{"formula": "tetragonal ZnPt5P", "sg": "P4/mmm", "xc": "DFT-r2SCAN", "rms displacement along one axis at 298 K (Pt) [Å]": 0.074, "rms displacement along one axis at 298 K (Zn) [Å]": 0.093, "rms displacement along one axis at 298 K (P) [Å]": 0.070}